Simulation summary

- monoclinic W2Mo2S7Se (Cm, no. 8): PBE+D3(BJ) unit cell dimension a 24.99 Å, cell length b 3.168 Å, lattice parameter c 5.482 Å, ρ_calc 6.768 g/cm^3, ⟨dNN⟩ 2.411 Å, conventional unit cell angle β 102.6 deg
- GeTiO4 (P-421m), +0.8% biaxial strain in the (001) plane: GGA-PBE unit cell dimension a 4.587 Å, lattice parameter c 5.900 Å, ρ_calc 4.935 g/cm^3, ⟨dNN⟩ 1.922 Å, shortest O–neighbor distance in the first coordination shell 1.908 Å, maximum distance from O to its first-shell neighbors 2.004 Å
- orthorhombic HfTi3Si4 (Pmm2, no. 25): GGA-PBE unit cell dimension a 3.681 Å, cell length b 7.528 Å, lattice parameter c 4.502 Å, ρ_calc 5.782 g/cm^3, ⟨dNN⟩ 2.623 Å
- cubic Sr2HfSnO6 (Fm-3m, no. 225), at 4 GPa: GGA-PBE unit cell dimension a 8.184 Å, ρ_calc 6.887 g/cm^3, ⟨dNN⟩ 2.213 Å, shortest Sn–neighbor distance in the first coordination shell 2.041 Å, maximum distance from Sn to its first-shell neighbors 2.041 Å, change in cell volume -2.456 %